Simulation summary

## SiH$_3$⁻ formation from PH$_2$(SiH$_3$) by gas-phase DEA with loss of neutral PH$_2$
r²SCAN-D4//ωB97X-D3(BJ) results
remark: not checked against measurements
thermochemical threshold energy at 0 K: 1.55 eV

## polar o-ZrO$_2$ co-doped on the cation sublattice with Ca (6.25%) and W (6.25%), mechanically free, single Zr$_{28}$Ca$_2$W$_2$O$_{64}$ SQS, monodomain, long axis as 1, polarization as 3, sign of P taken from the fluorite reference
DFT (PBEsol) results
remark: not checked against measurements
piezoelectric constant e33: -1.64 C/m²
piezoelectric constant e31: -1.90 C/m²
piezoelectric constant e32: -1.78 C/m²
piezoelectric constant e15: -0.27 C/m²
piezoelectric constant e24: 0.79 C/m²

## α-cristobalite SiO$_2$(101) with 4.9 Q3 silanols (single Si-OH) per nm², reaction O-AlEt2* + H2O → O-AlEt(OH)* + C2H6 (co-reactant's ligand exchange; following O-H* + AlEt3 → O-AlEt2* + C2H6; the grafted Al is bonded to one O and one OH of the surface), 1.63 nm² simulation cell
r²SCAN+rVV10 results
lower bound on the transition state's imaginary frequency: 1128 cm-1

## Al ad-cluster of 4 atoms on a freestanding MoS$_2$ sheet one layer thick, lacking one in 16 of its top S atoms, unreacted with the surface
DFT (PBEsol) results
remark: the same calculation in r2SCAN+rVV10 missed its lab check; the flat form isn't level
energy of the heaped or upright form less the flat-lying form: -0.37 eV

## shorted MIM capacitor with a wurtzite Al$_{0.67}$Sc$_{0.33}$N(0001) dielectric and Al(111) electrodes, 8 cation planes thick, ordered alloy with zigzag chains of the rarer cation, fcc Al strained to fit the film, abrupt single-domain model, with 1/3 O added for each outermost cation at its top interface
RPBE on r²SCAN+rVV10 geometries results
remark: not checked against measurements; an electrode reconstructed
difference between the polarities in the two interfaces' mean electron barrier (polarized up minus down): -0.56 eV
energy difference between the polarities (polarized up minus down): -0.05 J/m²

## tetragonal (P42/nmc) Hf0.5Zr0.5O2 with Ce on 6.25% of the cation sites, clamped to the polar phase's (111) plane at +1% biaxial strain, in its own lowest orientation, one quasi-random Hf15Zr15Ce2O64 cell
DFT (PBEsol) results
remark: not checked against measurements
shortest edge of the pseudocubic cell: 5.093 Å
middle edge of the pseudocubic cell: 5.098 Å
longest edge of the pseudocubic cell: 5.215 Å

## tetragonal (P42/nmc) ZrO2 with Sr on 3.12% of the cation sites and compensating vacancies on 1.56% of the O sites, clamped to the polar phase's (001) plane at -1% biaxial strain, in its own lowest orientation, one quasi-random Zr31SrO63 cell
r2SCAN meta-GGA results
remark: not checked against measurements
mean optical permittivity: 5.01

## the reaction Ti(N(CH3)2)2(Cp)* → Ti(N(CH3)2)2* + (Cp)* on Si-terminated TiSi(210) (axes b < c < a)
r²SCAN+rVV10//rev-vdW-DF2 results
remark: the same calculation in rev-vdW-DF2 missed its lab check; the saddle has no imaginary mode on a rigid slab; the surface itself rearranges; DFT didn't follow the whole path
activation barrier from the adsorbed reactant: 0.86 eV